formula; system; method; remark; result
SiMe3Cl adsorbed on Ru(0001), with a full layer of H in fcc hollows; coverage 0.99 per nm², intact; vdW-DF2; not checked against measurements; adsorption energy, defined as E(adsorbate/surface) − E(surface) − E(free adsorbate) -0.37 eV
Al_6 cluster on low-cristobalite SiO2(101) with 4.9 single silanol groups per square nanometre; unreacted with the surface; r2SCAN+rVV10; "this method missed its lab check; may include a change of the surface itself; rests on an intact structure that is metastable against reacting with the surface; the flat form isn't level"; energy of the heaped or upright form less the flat-lying form -0.90 eV